Calculated properties

α-lithium aluminum oxide (space group R3̄m, no. 166), -0.8% (112̄0) biaxial strain / HSE06@PBE / calculated E_g^dir: 8.495 eV